Calculated properties

nickel trialuminide (Pnma), cementite-type, c < a < b, relaxed uniaxial tension along [010]; DFT-r2SCAN (remark: not checked against measurements; approximate; only a few wavevectors were tested); true stress at the onset of the first instability (elastic) 12.9 GPa; engineering strain at which the crystal first becomes unstable in tension 11.3 %
NbSi2 (P6222), C40 structure, in tension along [0001], other stresses relaxed; DFT-r2SCAN (remark: not checked against measurements; approximate; only a few wavevectors were tested); σ<sub>true</sub> at first loss of stability (by phonon softening) 34.8 GPa; engineering strain at which the crystal first becomes unstable in tension 15.1 %
niobium trialuminide (I4/mmm), TiAl3-type (D022) structure, pulled in tension along [001] under a constant hydrostatic pressure of 8 GPa, other stresses allowed to relax, with stress and strain zeroed at the pressurized state; DFT-r2SCAN (remark: not checked against measurements; approximate; only a few wavevectors were tested); σ<sub>true</sub> at first loss of stability (by phonon softening) 37.2 GPa; engineering strain at which the crystal first becomes unstable in tension 17.5 %
Au1 Sn1 (P6<sub>3</sub>/mmc), NiAs-type, (10-10)[-12-10] shear, other stress components relaxed; DFT-r2SCAN (remark: not checked against measurements; approximate; only a few wavevectors were tested); σ<sub>true</sub> at first loss of stability (by phonon softening) 3.19 GPa; engineering shear strain γ at first instability 30.1 %